monoclinic ordered Ge0.5Si2.5N4 in Pm | GFN1-xTB (tight binding) (remark: without LO-TO splitting) | highest zone-center phonon frequency: 858 cm-1
tetragonal PtNi3CuAl3 in P4mm | PET-OMat-S (machine-learned potential) (remark: without LO-TO splitting) | highest zone-center phonon frequency: 344 cm-1